Calculated properties

Task: estimate the rev-vdW-DF2 result for NH2NH(a) → NHNH(a) + H(a) on the Mo(110) facet (remark: this method missed its lab check).
Answer: Ea from the adsorbed reactant 0.97 eV

Q: What does rev-vdW-DF2 give for the reaction Ru(EtCp)(dmpd)* → Ru(dmpd)* + (EtCp)* on Ru(0001) precovered with 0.6 dmpd per nm² (1.59 nm² cell, dmpd: 2,4-dimethylpentadienyl) (remark: this method missed its lab check on clean surfaces' barriers; DFT didn't follow the whole path; the saddle is mainly another motion than the bond's breaking)?
A: The Ea from the adsorbed reactant is 1.19 eV.